bare TiN(100) surface versus an amorphous SiO2 surface with 4.1 OH per nm², initial uptake of bis(cyclopentadienyl)dihydridomolybdenum after the inhibitor aniline (100 Pa; a full layer wherever it stays), precursor gas at 10 Pa | transition-state theory on optB88-vdW//r2SCAN+rVV10 (no better than guessing on published processes) (remark: r2SCAN+rVV10 missed its lab check on sticking probabilities; first steps on ideal surfaces, not a film's selectivity; one patch of a glass that a learned potential made; the slab has a lower form; this approach missed its lab check on selectivity; uptake on SiO2 may be too high; uptake on TiN(100) is rough) | log₁₀(r(TiN(100))/r(SiO2)), T = 350 °C: -32.3